Simulation summary

Calculations on KGaSb4 (Pnma) (temperature: 600, carriers: electrons, doping: 19) with AMSET, without screening, in r2SCAN with spin-orbit coupling yield a thermoelectric power from AMSET for 10¹⁹ electrons/cm³ at 600 K of -257 uV/K.
Calculations on CsErTe2 (R-3m) with full matrix elements in PBEsol, on HSE06's bands yield a mobility of holes computed using the full matrix elements of 32 cm2/V·s.
Calculations on zinc carbodiimide (ZnCN2) (I-42d) with the Bethe-Salpeter equation for an X-ray absorption spectrum (on r2SCAN's bands) yield a BSE-calculated cross-section σ at the first peak of the carbon K-edge NEXAFS spectrum of 13.9 Mb.
With strained cells' stresses (r2SCAN), we obtain for copper zinc tin sulfide (Cu2ZnSnS4) (Pmn21) a longitudinal elastic constant c_l (input to AMSET) of 119 GPa.
Calculations on Cu2HgSnTe2Se2 (C2) with Meep, on r2SCAN+rVV10 yield a WGP extinction ratio at 365 nm of 24.4 dB and an optical transmission through the wire-grid polarizer (WGP) at 365 nm of 67 %.
Calculations on HgBeSe2 (I-42d) (temperature: 300, bands: hse06, carriers: electrons, doping: 19) with AMSET without the carriers' screening of phonons (r2SCAN's bands fitted to HSE06's, with spin-orbit coupling) yield an electron mobility at 300 K (AMSET) of 157 cm2/V·s, a μ_e (AMSET, 300 K, second-best axis) of 165 cm2/V·s, a polar optical phonon (POP) fraction of intrinsic electron scattering at 300 K of 99 %, a polar optical phonon scattering rate of electrons in the pure crystal at 300 K of 66.6 per ps, a μ_n from AMSET at 300 K and 10¹⁹ electrons/cm³ of 120 cm2/V·s and an electrical conductivity at an electron concentration of 10¹⁹ cm⁻³ and 300 K (AMSET) of 193 S/cm.
With DFT-r2SCAN, we obtain for MgAg5 (Cmmm) a formation enthalpy of -0.09 eV/atom.
With DFT-r2SCAN, we obtain for Y2Ni4GaSi3 (P-4m2) an average volume per atom of 15.0 Å^3/atom.
Calculations on sodium cuprate(III) (NaCuO2) (C2/m) (temperature: 300) with r2SCAN+U yield a κ_ph ∥ c (300 K, BTE, r2SCAN with Hubbard U) of 7.47 W m⁻¹ K⁻¹.
With DFT-r2SCAN, we obtain for the (230) Ag2HgSiSe4 surface (Pmn21) a γ_surf of 0.22 J m-2.
With DFT-HSE06, we obtain for cesium aluminum chloride (CsAlCl4) (Pnma) a computed bandgap energy of 6.99 eV.
Calculations on the (011) HfFe6Al6 surface (Immm) with DFT-r2SCAN yield a workfunction of 4.14 eV.
With r2SCAN+rVV10, we obtain for the (210) RbAuTe2 surface (P4/mbm) a γ_surf of 0.38 J m-2.
With r2SCAN+U, we obtain for NiTe2O5 (Pnma) a formation enthalpy of -1.20 eV/atom.
Calculations on Hf3TiIn2C2 (P3m1) with phonons alone in r2SCAN, at 300 K yield a r2SCAN electron mean free path at 300 K of 16.4 nm.
With DFT-r2SCAN, we obtain for Y7Rh3 (P63mc) a calculated density of 5.94 g/cm^3, a decomposition energy (negative if stable) of 6 meV atom⁻¹, a cohesive energy of 5.12 eV/atom and a DOS at the Fermi level of 0.62 per eV per atom.
Calculations on SrZn2BeO4 (I-42m) with DFT-r2SCAN yield a magnetic moment of 0.00 Bohr magnetons per atom.
Calculations on rubidium bichromate (Rb2Cr2O7) (C2/c) with DFT-r2SCAN yield a calculated density of 3.29 g/cm^3, a decomposition energy (negative if stable) of -30 meV atom⁻¹ and a cohesive energy of 4.61 eV/atom. As measured, Rb2Cr2O7 (triclinic, P-1) has a density of 3.125 g/cm³.
Calculations on the (100) Pd4AuB surface (C2/c) with DFT-r2SCAN yield a γ_surf of 1.41 J m-2.
Calculations on ordered CdTe0.5S0.5 (R3m) with AMSET without the carriers' screening of phonons (r2SCAN's bands fitted to HSE06's, with spin-orbit coupling) yield an electron mobility at 900 K (AMSET) of 70 cm2/V·s, an AMSET power factor at 900 K and optimal electron doping of 4.7 μW/(cm K²), a thermoelectric power from AMSET for 10¹⁹ electrons/cm³ at 900 K of -210 uV/K, a peak n-type ZT at 900 K with an assumed lattice thermal conductivity of 0.33, a μ_e (AMSET, 900 K, second-best axis) of 70 cm2/V·s and a polar optical phonon scattering rate of electrons in the pure crystal at 900 K of 132.2 per ps.
Calculations on Mg2HgS3 (Fdd2) with DFT-r2SCAN yield a magnetic moment of 0.00 Bohr magnetons per atom.
Calculations on ZrTe (P-6m2) with r2SCAN+rVV10 yield a calculated density of 7.55 g/cm^3, a decomposition energy (negative if stable) of -50 meV atom⁻¹, a cohesive energy of 5.28 eV/atom and a DOS at the Fermi level of 0.12 per eV per atom.
Calculations on the (001) Ca5Hg3 surface (I4/mcm) with DFT-r2SCAN yield a γ_surf of 0.54 J m-2.
With DFT-HSE06, we obtain for gamma-nickel(II) orthosilicate a cutoff MFP giving half of the total lattice thermal conductivity at 300 K by the BTE with the HSE06 hybrid functional of 115.9 nm and a HSE06 four-phonon scattering fraction for heat-carrying modes at 300 K of 4 %.
Calculations on Na2ZnGeO4 (Pc) with TASK yield a computed E_g^dir − E_g (TASK) of 0.09 eV.
With Boltzmann equation in r2SCAN+rVV10, we obtain for In2Te (P-3m1) a mean relative spectral width of the phonon modes at 300 K from Boltzmann transport theory at the r²SCAN level of 6.55 %.
Calculations on Fe2Co3Ga (P-3m1) with DFT-PBEsol yield a maximum local magnetic moment of 2.77 μB, a magnetisation μ_0M of 1.68 T, a spin polarization ratio at the Fermi energy (absolute value) of 11 % and a lowest energy among non-FM spin configurations, referenced to FM of 85 meV per magnetic atom.
With DFT-r2SCAN, we obtain for TmMg3Au2 (Pmc21) a modulus of rigidity (G) of 23 GPa and a modulus of elasticity in tension of 63 GPa.
With isotropic Eliashberg theory in r2SCAN, we obtain for La2Pt4Ga3 (Cmce) a superconducting transition temperature from isotropic Eliashberg theory of 5.4 K.
Calculations on Cs2NbF6 (P-3m1) with DFT-HSE06 yield a double refraction at 193 nm calculated from HSE06 hybrid-functional bands of 0.015 and a 193 nm refractive index calculated with the HSE06 hybrid functional of 1.67.
Calculations on Mg2Ni2Ga (C2/c) with DFT-r2SCAN yield a computed bandgap energy of 0.00 eV.
With DFT-r2SCAN, we obtain for BeGa2O4 (R-3) a formation enthalpy of -2.33 eV/atom.